Calculated properties

rhombohedral Au3Pt [R-3m, no. 166] / r²SCAN / volume per atom: 17 Å^3/atom
RbMnBr3 [P63cm] / r²SCAN+U+rVV10 / average net Bader charge per Rb atom: 0.88 e / average net Bader charge per Mn atom: 1.34 e / average net Bader charge per Br atom: -0.74 e